Calculations on FeS (#119) with r²SCAN (remark: the magnetic order is undecided) yield a largest atomic moment of 3.12 μB and a magnetisation of 0.00 T. As measured, FeS (hexagonal) has an ordered moment of 4 μB (for Fe, neutron diffraction).
Calculations on Ag4CoS3 (Cc) with r2SCAN+rVV10 yield a largest atomic moment of 2.24 μB, a magnetisation of 0.00 T and a lead of parallel spins over the best other order of -54 meV per magnetic atom.
Calculations on Al2Mn4B4O12Te (#121) with r2SCAN+U yield a largest atomic moment of 4.10 μB, a magnetisation of 0.00 T and a lead of parallel spins over the best other order of -15 meV per magnetic atom.
Calculations on V2O3 (#60) with r2SCAN+U (remark: the magnetic order is undecided) yield a largest atomic moment of 1.55 μB, a magnetisation of 0.95 T and a lead of parallel spins over the best other order of 0.0 meV per magnetic atom. Measurements on V2O3 (phase not stated) find an ordered moment of 1.2 μB (for V, antiferromagnetic phase).
With r2SCAN+U, we obtain for WMn2O5 (#9) a largest atomic moment of 4.18 μB, a magnetisation of 0.00 T and a lead of parallel spins over the best other order of -25 meV per magnetic atom.
Calculations on Fe2MnTi3N (#227) with r²SCAN yield a largest atomic moment of 2.16 μB, a magnetisation of 0.50 T, a size of the spin polarisation at Fermi level of 38 % and a lead of parallel spins over the best other order of 70 meV per magnetic atom.
With r2SCAN+U, we obtain for VCuO2 (#12) (remark: the magnetic order is undecided) a largest atomic moment of 1.52 μB and a magnetisation of 0.00 T.
Calculations on RhMnBiSe4 (#12) with r2SCAN+rVV10 yield a largest atomic moment of 4.20 μB, a magnetisation of 0.00 T and a lead of parallel spins over the best other order of -43 meV per magnetic atom.
Calculations on BiGdO3 (#157) with r²SCAN (remark: the magnetic order is undecided) yield a largest atomic moment of 6.89 μB, a magnetisation of 0.36 T and a lead of parallel spins over the best other order of -2 meV per magnetic atom.
Calculations on KNaTi2Te4 (P-3m1) with r²SCAN (remark: the magnetic order is undecided) yield a largest atomic moment of 0.92 μB, a magnetisation of 0.10 T and a lead of parallel spins over the best other order of 0.0 meV per magnetic atom.
With r²SCAN, we obtain for MoZn2YO6 (#166) (remark: the magnetic order is undecided) a largest atomic moment of 0.66 μB, a magnetisation of 0.10 T, a size of the spin polarisation at Fermi level of 100 % and a lead of parallel spins over the best other order of 0.0 meV per magnetic atom.
Calculations on VTaGe2 (#6) with r²SCAN yield a largest atomic moment of 1.82 μB, a magnetisation of 0.00 T, a size of the spin polarisation at Fermi level of 0.00 % and a lead of parallel spins over the best other order of -68 meV per magnetic atom.
Calculations on Zn2Co (#139) with r²SCAN yield a largest atomic moment of 1.57 μB, a magnetisation of 0.00 T, a size of the spin polarisation at Fermi level of 0.00 % and a lead of parallel spins over the best other order of -62 meV per magnetic atom.
Calculations on Cu2MnTiO6 (P1) with r2SCAN+U (remark: the magnetic order is undecided) yield a largest atomic moment of 3.22 μB, a magnetisation of 0.00 T and a lead of parallel spins over the best other order of -77 meV per magnetic atom.
With r²SCAN, we obtain for GaFeRh2 (#63) (remark: the magnetic order is undecided) a largest atomic moment of 3.40 μB, a magnetisation of 0.94 T, a size of the spin polarisation at Fermi level of 55 % and a lead of parallel spins over the best other order of 3.6 meV per magnetic atom.
Calculations on BeHgCu2O5 (#3) with r2SCAN+rVV10 (remark: the magnetic order is undecided) yield a largest atomic moment of 0.07 μB, a magnetisation of 0.01 T, a size of the spin polarisation at Fermi level of 16 % and a lead of parallel spins over the best other order of 2 meV per magnetic atom.
With r²SCAN, we obtain for V2Ti4MgLiN8 (#21) a largest atomic moment of 1.17 μB, a magnetisation of 0.00 T, a size of the spin polarisation at Fermi level of 0.00 % and a lead of parallel spins over the best other order of -125 meV per magnetic atom.
With r2SCAN+rVV10, we obtain for MnTiSc3P5 (#156) (remark: the magnetic order is undecided) a largest atomic moment of 3.46 μB, a magnetisation of 0.00 T, a size of the spin polarisation at Fermi level of 0.00 % and a lead of parallel spins over the best other order of -4 meV per magnetic atom.
With r2SCAN+U+rVV10, we obtain for CrGa2O5 (#12) (remark: the magnetic order is undecided) a largest atomic moment of 1.95 μB, a magnetisation of 0.29 T, a size of the spin polarisation at Fermi level of 100 % and a lead of parallel spins over the best other order of 0.0 meV per magnetic atom.
With r²SCAN, we obtain for CaAg4O3 (P63/mmc) (remark: the magnetic order is undecided) a largest atomic moment of 0.23 μB, a magnetisation of 0.04 T, a size of the spin polarisation at Fermi level of 52 % and a lead of parallel spins over the best other order of 0.0 meV per magnetic atom.
Calculations on AlMo3N5 (P21) with r²SCAN (remark: the magnetic order is undecided) yield a largest atomic moment of 0.61 μB, a magnetisation of 0.00 T, a size of the spin polarisation at Fermi level of 0.00 % and a lead of parallel spins over the best other order of -2 meV per magnetic atom.
Calculations on Co2ClF3 (R-3m) with r2SCAN+U+rVV10 (remark: the magnetic order is undecided) yield a largest atomic moment of 2.65 μB, a magnetisation of 0.77 T and a lead of parallel spins over the best other order of 0.0 meV per magnetic atom.
With r²SCAN, we obtain for LaSr (#119) a largest atomic moment of 0.49 μB, a magnetisation of 0.00 T, a size of the spin polarisation at Fermi level of 0.00 % and a lead of parallel spins over the best other order of -25 meV per magnetic atom.
Calculations on Pd4Ni4H (#12) with r²SCAN yield a largest atomic moment of 1.08 μB, a magnetisation of 0.48 T, a size of the spin polarisation at Fermi level of 68 % and a lead of parallel spins over the best other order of 10.7 meV per magnetic atom.